Compound; Space group; System; Functional; Remark; Result
Ni2BaSb2; No. 139; -; LDA; -; DOS near E_F (about ±0.2 eV) 0.582 states/eV per atom
Cd2AgPt3; No. 123; on the lattice of Pt3AgZn2; r2SCAN; -; DOS near E_F (about ±0.2 eV) 0.274 states/eV per atom
PdFeSc4; No. 123; on the lattice of Sc4FeCo; PBEsol; -; DOS near E_F (about ±0.2 eV) 0.874 states/eV per atom
NiW3Ti2; No. 5; at 2 GPa; PBEsol; -; DOS near E_F (about ±0.2 eV) 0.961 states/eV per atom
Zr2PdSi2; Immm; -; r²SCAN+rVV10; -; DOS near E_F (about ±0.2 eV) 0.567 states/eV per atom
Nb3CrAl2C2; P3m1; -; HSEsol; -; DOS near E_F (about ±0.2 eV) 0.300 states/eV per atom
Zr6Hf2ON; No. 225; -1% uniaxial strain along [110]; TM; -; DOS near E_F (about ±0.2 eV) 0.796 states/eV per atom
RhCo4; No. 87; -; vdW-DF-cx; -; "DOS near E_F (about ±0.2 eV) 1.312 states/eV per atom; spin polarization around the Fermi energy -57.46 %; maximum local spin moment 1.715 μB"
NiCoP; No. 129; -; WC; doubtful: the average over energy may be far from the value at the Fermi level itself, and can even change the other way; DOS near E_F (about ±0.2 eV) 0.225 states/eV per atom
RuRhP; F-43m; -; SCAN; -; "DOS near E_F (about ±0.2 eV) 0.931 states/eV per atom; mean carrier speed at the Fermi energy 4.836 10⁵ m/s"
AlSnMn2; No. 123; -; r2SCAN; doubtful: it relaxed to a cell whose proportions differ from the given one's by over 8%; "DOS near E_F (about ±0.2 eV) 0.656 states/eV per atom; mean carrier speed at the Fermi energy 3.883 10⁵ m/s; spin polarization around the Fermi energy -56.91 %; maximum local spin moment 3.412 μB"
ZrMoSe4; P2/m; -; r²SCAN+rVV10; -; DOS near E_F (about ±0.2 eV) 0.631 states/eV per atom
L21 AlCo2Mn; -; -0.75% biaxial strain in the (001) plane; r2SCAN; -; "DOS near E_F (about ±0.2 eV) 0.660 states/eV per atom; mean carrier speed at the Fermi energy 2.238 10⁵ m/s; spin polarization around the Fermi energy -7.09 %; maximum local spin moment 3.094 μB"
CoMn4Ge; No. 65; -; PBEsol; doubtful; "DOS near E_F (about ±0.2 eV) 1.104 states/eV per atom; spin polarization around the Fermi energy -20.57 %; maximum local spin moment 1.916 μB"
MnPtNi2; P4/mmm; at 2.5 GPa; HSE06; -; "DOS near E_F (about ±0.2 eV) 0.324 states/eV per atom; spin polarization around the Fermi energy -36.83 %; maximum local spin moment 4.207 μB"
antimony pentaselenide (Sb2Se5); No. 12; on the lattice of As2Se5; r²SCAN+D3(BJ); -; DOS near E_F (about ±0.2 eV) 0.135 states/eV per atom
NiPt2Fe; No. 123; +0.75% biaxial strain in the (001) plane; PBEsol; -; "DOS near E_F (about ±0.2 eV) 0.881 states/eV per atom; mean carrier speed at the Fermi energy 3.251 10⁵ m/s; spin polarization around the Fermi energy -55.35 %; maximum local spin moment 3.178 μB; energy relative to the unstrained structure 1.504 meV/atom; mean biaxial stress (tension positive) 2.354 GPa"
nickel disulfide (NiS2); No. 186; -3.6% uniaxial strain along [11-20]; HSE06+D3(BJ); -; DOS near E_F (about ±0.2 eV) 0.175 states/eV per atom
Sn3Ag2Au2; No. 38; -; MVS; -; DOS near E_F (about ±0.2 eV) 0.333 states/eV per atom
Ni2Nb3; No. 194; -; vdW-DF2; -; DOS near E_F (about ±0.2 eV) 1.279 states/eV per atom
Mg4PdCu2; R-3m; -; HISS; -; DOS near E_F (about ±0.2 eV) 0.312 states/eV per atom
NiZrSi3; No. 65; -; r2SCAN; -; DOS near E_F (about ±0.2 eV) 0.187 states/eV per atom
CuZrF6; No. 225; on the lattice of ZrAuF6; LDA; doubtful: the average over energy may be far from the value at the Fermi level itself, and can even change the other way; DOS near E_F (about ±0.2 eV) 0.544 states/eV per atom
Mn2Co5; No. 12; on the lattice of Co5Pd2; r2SCAN; -; "DOS near E_F (about ±0.2 eV) 0.741 states/eV per atom; spin polarization around the Fermi energy -58.95 %; maximum local spin moment 3.583 μB"
CoMoW; No. 44; -; r2SCAN; -; "DOS near E_F (about ±0.2 eV) 1.095 states/eV per atom; mean carrier speed at the Fermi energy 2.694 10⁵ m/s"
PdFeS2; No. 187; -1% uniaxial strain along [0001]; HSE06; -; "DOS near E_F (about ±0.2 eV) 0.296 states/eV per atom; spin polarization around the Fermi energy 50.22 %; maximum local spin moment 2.712 μB"
Al3Cu2CoTaScLi; No. 6; -0.8% biaxial strain in the (001) plane; r²SCAN+SOC; -; DOS near E_F (about ±0.2 eV) 0.649 states/eV per atom
Pt2NiPdGe2; P-4m2; -; r2SCAN; -; DOS near E_F (about ±0.2 eV) 0.173 states/eV per atom
CuAg7; No. 123; +2% biaxial strain in the (110) plane; PBEsol; -; "DOS near E_F (about ±0.2 eV) 0.283 states/eV per atom; energy relative to the unstrained structure 4.343 meV/atom; mean biaxial stress (tension positive) 2.170 GPa"
Cu2Co3Ba; No. 191; -; PBEsol; -; "DOS near E_F (about ±0.2 eV) 0.960 states/eV per atom; spin polarization around the Fermi energy -73.25 %; VRH shear modulus G 43.49 GPa; Young's modulus E in the Hill approximation 115.6 GPa; elastic tensor component C11 160.8 GPa; elastic tensor component C12 97.72 GPa"
Zn2Co3B2; No. 65; -; r2SCAN; -; "DOS near E_F (about ±0.2 eV) 0.338 states/eV per atom; spin polarization around the Fermi energy -4.16 %; maximum local spin moment 1.708 μB"
Gd2BiO2; I4/mmm; +4.5% shear strain between [001] and [100]; PBEsol; -; "DOS near E_F (about ±0.2 eV) 0.140 states/eV per atom; spin polarization around the Fermi energy -10.77 %; maximum local spin moment 6.829 μB; energy relative to the unstrained structure 3.315 meV/atom; shear stress 1.167 GPa"